Simulation summary

formula & symmetry & system & method & remark & result \\
\hline
In₆Se₇ & #11 & - & r²SCAN+rVV10, for the best-conducting or the mean polarisation & - & photon energy at which transitions between bands give an ε2 of 1 for the best-conducting or the mean polarisation 0.57 eV \\
SrNi2F6 & P-31m & - & HSE06 with independent particles, at long wavelengths & - & long-wave birefringence by independent particles on HSE06's bands 0.007; long-wave refractive index by independent particles on HSE06's bands 1.46 \\
Mg₆GeO₈ & #225 & - & DFT-r2SCAN & - & lattice thermal conductivity in its best direction at 300 K by the Boltzmann equation in r2SCAN 14.85 W/(m K) \\
chalcopyrite cadmium germanium diphosphide & - & - & DFT-r2SCAN & - & lattice thermal conductivity in its best direction at 300 K by the Boltzmann equation in r2SCAN 13.97 W/(m K) \\
CoY₃O₆ & #36 & - & Boltzmann equation in r²SCAN & without scattering by spins & ratio of the lattice thermal conductivity in r2SCAN at 300 K in the best direction to that in the worst 1.67; lattice thermal conductivity in r2SCAN at 300 K in the worst direction 2.91 W/(m K); mean lattice thermal conductivity at 300 K by the Boltzmann equation in r2SCAN 3.72 W/(m K) \\
NiCu₂TeO₆ & #24 & - & r²SCAN+U & - & free path beyond which half of the heat is carried at 300 K by the Boltzmann equation in r2SCAN+U 11.3 nm; share of the heat-carrying phonons' scattering that is by four-phonon collisions at 300 K by the Boltzmann equation in r2SCAN+U 20.7 % \\
Be₂PbK₂F₈ & #166 & - & the Bethe-Salpeter equation for an X-ray absorption spectrum (on r²SCAN's bands) & - & cross-section at the first peak of the Be K edge by the Bethe-Salpeter equation 15 Mb \\
VFeCa₃₀O₃₂ & #123 & - & r²SCAN+U & - & energy of formation -3.19 eV per atom \\
PdNiF₆ & #148 & (01-12)-oriented surface & r²SCAN+U & - & ionization potential 9.34 eV \\
ordered chalcopyrite zinc tin diphosphide & - & - & HSE06 with spin-orbit coupling where it matters, averaged at 300 K, over all directions & - & mean hole mass in HSE06 0.47 mₑ \\
BaHf(BO3)2 & R-3c & - & DFT-HSE06 & - & calculated least direct gap 6.59 eV; calculated band gap with spin-orbit coupling 6.59 eV \\
Sr2Ga6O11 & Pnnm & - & DFT-r2SCAN & - & static permittivity 13.1 \\